CdNa4As2 (space group R-3m, No. 166)
functional: r2SCAN
average electron effective mass: 0.19 m_e

AsO2 (space group C2/c, No. 15)
functional: r²SCAN with independent particles and G0W0's gap, at long wavelengths
independent-particle birefringence Δn in the long-wavelength limit: 0.160
independent-particle refractive index in the long-wavelength limit: 2.13

Ir2SrGe2 (space group I4/mmm, No. 139)
functional: r2SCAN
net spin moment: 0.00 Bohr magnetons per atom

CoFeMnTi (space group F-43m, No. 216)
functional: r2SCAN
largest site-resolved magnetic moment: 3.07 μB
net magnetization: 1.17 T
unsigned degree of spin polarisation at E_F: 11 %
E(lowest non-FM order) − E(FM): 43.2 meV per magnetic atom

Os2LuSi2 (space group I4/mmm, No. 139)
functional: r2SCAN
crystal density: 12.48 g/cm³
formation energy ΔE_cp relative to the most competing phases: -92 meV/atom
energy of cohesion: 6.72 eV/atom
density of states at the Fermi level: 0.54 per eV per atom

AgTlNa2F6 (space group R3, No. 146)
functional: r2SCAN
electronic part of the relative permittivity (ε_el): 2.62
min. optical phonon freq. (Γ point): 74 1/cm
max. Gamma-point phonon frequency (incl. LO/TO splitting): 438 1/cm
average polar-mode frequency ⟨ω⟩: 149 1/cm

YSeS (space group P4/nmm, No. 129)
functional: r²SCAN, for the best-conducting or the mean polarisation
lowest plasmon energy (best-conducting or mean polarization): 2.59 eV

BaTeO3 (space group P21/m, No. 11)
functional: a calculation of effective masses (r²SCAN on HSE06's structure, without spin-orbit coupling)
average hole effective mass (r2SCAN): 1.47 m_e
m*_DOS,e: 4.06 m_e
lightest principal electron mass: 1.41 m_e
heaviest principal electron mass: 11.27 m_e
vertical energy gap from the conduction band edge to the next band up: 1.21 eV
DOS effective mass m_d* for holes: 6.43 m_e

TlRh6Ca4P6 (space group Im-3m, No. 229)
functional: a learned potential, quasi-harmonic to first order, on a structure that the potential relaxed and DFT didn't
linear thermal expansion coefficient α_c at 300 K calculated with a machine learning interatomic potential: 12.7 10⁻⁶/K

CaTc2Si2 (space group I4/mmm)
functional: PBEsol
mean atomic volume: 16.9 A^3/atom

PtSrSi3 (space group I4mm, No. 107)
functional: isotropic Eliashberg theory in PBEsol
isotropic Eliashberg T_c: 0.8 K

Cu3Ru5Ti6 (space group P4/mmm, No. 123)
functional: PBE, from the Fermi surface
mean intraband plasma frequency: 3.08 eV

rock-salt YbS (space group Fm-3m)
functional: PBEsol
average linear CTE at 300 K from full quasi-harmonic PBEsol calculations: 14.3 10⁻⁶/K
degree of compensation of positive thermal expansion by NTE modes at T = 300 K, calculated with PBEsol: 0.0 %

Zr6Sb2Se (space group P-62m, No. 189)
functional: r2SCAN
net spin moment: 0.00 Bohr magnetons per atom

1T'-TaTe2
functional: optB86b-vdW
crystal density: 9.17 g/cm³
formation energy ΔE_cp relative to the most competing phases: -40 meV/atom
density of states at the Fermi level: 0.36 per eV per atom
experiment: density = 9.4 g/cm³ (monoclinic, 298 K)

Ti4InB2C2 (space group R3m)
functional: r2SCAN
crystal density: 5.54 g/cm³
energy of cohesion: 6.35 eV/atom
density of states at the Fermi level: 0.191 per eV per atom

CaS2C2N2 (space group P-4m2, No. 115)
functional: r2SCAN
crystal density: 2.01 g/cm³
formation energy ΔE_cp relative to the most competing phases: 280 meV/atom
energy of cohesion: 5.11 eV/atom

Al7Ag2Y3 (space group R-3m, No. 166)
functional: PBEsol with the coupling to phonons
electronic heat capacity coefficient γ_el: 13.08 mJ/(mol K²)

CuGaBr4 (space group P-42c)
functional: r2SCAN
ε_elec from r2SCAN: 3.89

ScAcO3 (space group R-3c)
functional: r2SCAN
calculated Kane energy parameter of the lowest vertical band-to-band transition: 0.11 eV

CuAu-ordered CuInS2 (space group P-4m2)
functional: r²SCAN, of the electrons alone
RI: 3.010
Δn: 0.136
experiment: CuInS2 (I-42d): size of the birefringence = 0.0082 (ne < no); CuInS2 (chalcopyrite, I-42d): refractive index = 2.6

BaHfAlP3 (space group Cmcm), temperature: 300
functional: Boltzmann equation in PET-MAD, on a structure that the potential relaxed and DFT didn't
MLIP-BTE fraction of phonon thermal conductivity arising from intermode tunneling at 300 K: 3 %
four-phonon scattering fraction for heat-carrying phonons at 300 K (BTE, MLIP): 9 %
phonon mean free path at which the normalized cumulative κ_L reaches 0.5 (BTE with an MLFF, T = 300 K): 30.0 nm

stibioclaudetite (SbAsO3) (space group P21/c)
functional: r²SCAN+D4
crystal density: 5.05 g/cm³
formation energy ΔE_cp relative to the most competing phases: -18 meV/atom

NbSc2C2 (space group P3m1, No. 156)
functional: r²SCAN+rVV10
crystal density: 4.72 g/cm³
energy of cohesion: 6.82 eV/atom
density of states at the Fermi level: 0.35 per eV per atom